Simulation summary

thallium silver cadmium sulfide (TlAgCdS$_{2}$) (space group P2/c) was studied in PET-MAD-S 1.6 (machine-learned potential), where its polycrystalline shear modulus in the Voigt-Reuss-Hill approximation equals 7.61 GPa, its Hill-averaged Young's modulus equals 20.36 GPa, its Poisson's ratio ν$_{H}$ in the Hill approximation equals 0.338, its longitudinal wave velocity of the polycrystalline aggregate equals 2.243 km/s, its polycrystalline shear wave velocity equals 1.109 km/s and its elastic Debye temperature θ$_{D}$ equals 124.7 K.
Within GGA-PBEsol, V$_{2}$FeNi$_{3}$ intermetallic (space group P4/mmm) is found to have a polycrystalline shear modulus in the Voigt-Reuss-Hill approximation of 98.84 GPa, a Hill-averaged Young's modulus of 258.0 GPa, a single-crystal elastic constant C11 of 409.0 GPa, a single-crystal elastic constant C12 of 76.31 GPa, a single-crystal elastic constant C13 of 166.4 GPa and a single-crystal elastic constant C33 of 352.1 GPa.
VNb$_{7}$ intermetallic (space group P4/mmm) was studied in GFN1-xTB (tight binding), where its polycrystalline shear modulus in the Voigt-Reuss-Hill approximation equals 42.35 GPa, its Hill-averaged Young's modulus equals 114.1 GPa, its single-crystal elastic constant C11 equals 191.2 GPa, its single-crystal elastic constant C12 equals 77.11 GPa, its single-crystal elastic constant C13 equals 104.5 GPa and its single-crystal elastic constant C33 equals 165.2 GPa.
Within PET-OMat-S (machine-learned potential), strontium lead telluride (SrPb$_{2}$Te$_{3}$) (space group P-3m1) is found to have a polycrystalline shear modulus in the Voigt-Reuss-Hill approximation of 19.81 GPa, a Hill-averaged Young's modulus of 50.43 GPa, a single-crystal elastic constant C11 of 60.98 GPa, a single-crystal elastic constant C12 of 19.46 GPa, a single-crystal elastic constant C13 of 29.37 GPa and a single-crystal elastic constant C33 of 54.58 GPa.
Within SevenNet-l3i5 (machine-learned potential), Ca$_{2}$LaInCu$_{2}$Se$_{6}$ (space group Pm) is found to have a polycrystalline shear modulus in the Voigt-Reuss-Hill approximation of 16.95 GPa, a Hill-averaged Young's modulus of 44.97 GPa, a Poisson's ratio ν$_{H}$ in the Hill approximation of 0.327, a longitudinal wave velocity of the polycrystalline aggregate of 3.571 km/s, a polycrystalline shear wave velocity of 1.812 km/s and an elastic Debye temperature θ$_{D}$ of 206.6 K.
Within PET-OMAD-S (machine-learned potential), LaTa2Ge2 (space group I4/mmm) is found to have a polycrystalline shear modulus in the Voigt-Reuss-Hill approximation of 48.17 GPa, a Hill-averaged Young's modulus of 126.4 GPa, a single-crystal elastic constant C11 of 157.6 GPa, a single-crystal elastic constant C12 of 141.9 GPa, a single-crystal elastic constant C13 of 55.09 GPa and a single-crystal elastic constant C33 of 195.7 GPa.
Co$_{2}$Cu$_{4}$AgTi intermetallic (space group Pmm2) was studied in MACE-MPA-0 (machine-learned potential), where its polycrystalline shear modulus in the Voigt-Reuss-Hill approximation equals 40.52 GPa, its Hill-averaged Young's modulus equals 110.0 GPa, its Poisson's ratio ν$_{H}$ in the Hill approximation equals 0.358, its longitudinal wave velocity of the polycrystalline aggregate equals 4.655 km/s, its polycrystalline shear wave velocity equals 2.192 km/s and its elastic Debye temperature θ$_{D}$ equals 312.4 K.
W$_{4}$Mo$_{3}$ intermetallic (space group I4/mmm) was studied in EAM (force field), where its polycrystalline shear modulus in the Voigt-Reuss-Hill approximation equals 140.9 GPa, its Hill-averaged Young's modulus equals 363.7 GPa, its single-crystal elastic constant C11 equals 484.7 GPa, its single-crystal elastic constant C12 equals 190.4 GPa, its single-crystal elastic constant C13 equals 192.5 GPa and its single-crystal elastic constant C33 equals 489.5 GPa.
Rb$_{2}$Cd$_{2}$SbBi (space group P4mm) was studied in PET-MAD-S 1.6 (machine-learned potential), where its polycrystalline shear modulus in the Voigt-Reuss-Hill approximation equals 11.69 GPa, its Hill-averaged Young's modulus equals 29.35 GPa, its single-crystal elastic constant C11 equals 41.34 GPa, its single-crystal elastic constant C12 equals 7.26 GPa, its single-crystal elastic constant C13 equals 13.16 GPa and its single-crystal elastic constant C33 equals 30.58 GPa.
Within PET-OMat-S (machine-learned potential), beryllium zinc sulfide (BeZn$_{6}$S$_{7}$) (space group R3m) is found to have a polycrystalline shear modulus in the Voigt-Reuss-Hill approximation of 35.43 GPa, a Hill-averaged Young's modulus of 91.19 GPa, a single-crystal elastic constant C11 of 122.9 GPa, a single-crystal elastic constant C12 of 47.11 GPa, a single-crystal elastic constant C13 of 40.03 GPa and a single-crystal elastic constant C33 of 142.5 GPa.
Within SevenNet-0 (machine-learned potential), TaCuSi (space group P63/mmc) (on the lattice of HfCuSi) is found to have a polycrystalline shear modulus in the Voigt-Reuss-Hill approximation of 24.71 GPa, a Hill-averaged Young's modulus of 66.73 GPa, a single-crystal elastic constant C11 of 97.46 GPa, a single-crystal elastic constant C12 of 46.42 GPa, a single-crystal elastic constant C13 of 71.90 GPa and a single-crystal elastic constant C33 of 113.6 GPa.
Within SevenNet-l3i5 (machine-learned potential), Fe4CoGa5 (space group P4/mmm) is found to have a polycrystalline shear modulus in the Voigt-Reuss-Hill approximation of 45.31 GPa, a Hill-averaged Young's modulus of 122.2 GPa, a single-crystal elastic constant C11 of 156.1 GPa, a single-crystal elastic constant C12 of 121.9 GPa, a single-crystal elastic constant C13 of 123.5 GPa and a single-crystal elastic constant C33 of 160.3 GPa.
Within MACE-MPA-0 (machine-learned potential), FeGa2 (space group P4/mmm) (remark: not the ground state) is found to have a polycrystalline shear modulus in the Voigt-Reuss-Hill approximation of 66.44 GPa, a Hill-averaged Young's modulus of 167.1 GPa, a single-crystal elastic constant C11 of 228.2 GPa, a single-crystal elastic constant C12 of 13.77 GPa, a single-crystal elastic constant C13 of 77.31 GPa and a single-crystal elastic constant C33 of 261.8 GPa.
Within MACE-MPA-0 (machine-learned potential), MgNi$_{2}$ intermetallic (space group Fd-3m) is found to have a polycrystalline shear modulus in the Voigt-Reuss-Hill approximation of 58.51 GPa, a Hill-averaged Young's modulus of 151.3 GPa, a single-crystal elastic constant C11 of 182.2 GPa, a single-crystal elastic constant C12 of 91.96 GPa, a single-crystal elastic constant C44 of 69.60 GPa and a Poisson's ratio ν$_{H}$ in the Hill approximation of 0.293.
titanium cadmium carbide (Ti$_{6}$Cd$_{2}$C) (space group Fm-3m) was studied in MACE-MPA-0 (machine-learned potential), where its polycrystalline shear modulus in the Voigt-Reuss-Hill approximation equals 43.38 GPa, its Hill-averaged Young's modulus equals 115.5 GPa, its single-crystal elastic constant C11 equals 141.2 GPa, its single-crystal elastic constant C12 equals 100.6 GPa, its single-crystal elastic constant C44 equals 71.76 GPa and its Poisson's ratio ν$_{H}$ in the Hill approximation equals 0.331.
Within PET-OMat-S (machine-learned potential), TiMo8 (space group I4/mmm) is found to have a polycrystalline shear modulus in the Voigt-Reuss-Hill approximation of 97.61 GPa, a Hill-averaged Young's modulus of 256.9 GPa, a single-crystal elastic constant C11 of 401.5 GPa, a single-crystal elastic constant C12 of 148.0 GPa, a single-crystal elastic constant C13 of 146.4 GPa and a single-crystal elastic constant C33 of 411.7 GPa.
Within MACE-MPA-0 (machine-learned potential), vanadium monosulfide (space group I4$_{1}$md) (in the NbS lattice) is found to have a polycrystalline shear modulus in the Voigt-Reuss-Hill approximation of 38.61 GPa, a Hill-averaged Young's modulus of 82.82 GPa, a single-crystal elastic constant C11 of 106.2 GPa, a single-crystal elastic constant C12 of -4.44 GPa, a single-crystal elastic constant C13 of -0.28 GPa and a single-crystal elastic constant C33 of 88.89 GPa.
Within MACE-MPA-0 (machine-learned potential), SrCaFeH6 (space group F-43m) is found to have a polycrystalline shear modulus in the Voigt-Reuss-Hill approximation of 32.13 GPa, a Hill-averaged Young's modulus of 80.91 GPa, a single-crystal elastic constant C11 of 109.1 GPa, a single-crystal elastic constant C12 of 29.42 GPa, a single-crystal elastic constant C44 of 27.82 GPa and a Poisson's ratio ν$_{H}$ in the Hill approximation of 0.259.
TaOBr$_{2}$I (space group C2/m) was studied in MACE-MPA-0+D3(BJ) (machine-learned potential), where its polycrystalline shear modulus in the Voigt-Reuss-Hill approximation equals 16.89 GPa, its Hill-averaged Young's modulus equals 41.51 GPa and its Poisson's ratio ν$_{H}$ in the Hill approximation equals 0.228.
Within EAM (force field), FePd$_{3}$Ni$_{4}$ intermetallic (space group I4/mmm) is found to have a polycrystalline shear modulus in the Voigt-Reuss-Hill approximation of 48.20 GPa, a Hill-averaged Young's modulus of 130.6 GPa, a single-crystal elastic constant C11 of 184.8 GPa, a single-crystal elastic constant C12 of 127.8 GPa, a single-crystal elastic constant C13 of 135.3 GPa and a single-crystal elastic constant C33 of 177.4 GPa.
Within MACE-MPA-0 (machine-learned potential), tin palladium telluride (SnPd$_{3}$Te$_{6}$) (space group R3m) is found to have a polycrystalline shear modulus in the Voigt-Reuss-Hill approximation of 16.01 GPa, a Hill-averaged Young's modulus of 42.74 GPa, a Poisson's ratio ν$_{H}$ in the Hill approximation of 0.335, a longitudinal wave velocity of the polycrystalline aggregate of 2.876 km/s, a polycrystalline shear wave velocity of 1.433 km/s and an elastic Debye temperature θ$_{D}$ of 162.3 K.
Within MACE-MPA-0 (machine-learned potential), MoAu$_{2}$ intermetallic (space group P6/mmm) is found to have a polycrystalline shear modulus in the Voigt-Reuss-Hill approximation of 50.58 GPa, a Hill-averaged Young's modulus of 138.6 GPa, a single-crystal elastic constant C11 of 228.0 GPa, a single-crystal elastic constant C12 of 145.4 GPa, a single-crystal elastic constant C13 of 116.1 GPa and a single-crystal elastic constant C33 of 429.2 GPa.
praseodymium copper nitride (Pr$_{2}$CuN$_{3}$) (space group Immm) was studied in SevenNet-0 (machine-learned potential), where its polycrystalline shear modulus in the Voigt-Reuss-Hill approximation equals 72.61 GPa, its Hill-averaged Young's modulus equals 187.6 GPa, its Poisson's ratio ν$_{H}$ in the Hill approximation equals 0.292, its longitudinal wave velocity of the polycrystalline aggregate equals 5.801 km/s, its polycrystalline shear wave velocity equals 3.145 km/s and its elastic Debye temperature θ$_{D}$ equals 427.4 K.
Na2BePbP2 (space group P3m1) was studied in SevenNet-l3i5 (machine-learned potential), where its polycrystalline shear modulus in the Voigt-Reuss-Hill approximation equals 17.50 GPa, its Hill-averaged Young's modulus equals 45.21 GPa, its single-crystal elastic constant C11 equals 86.41 GPa, its single-crystal elastic constant C12 equals 32.26 GPa, its single-crystal elastic constant C13 equals 16.23 GPa and its single-crystal elastic constant C33 equals 45.36 GPa.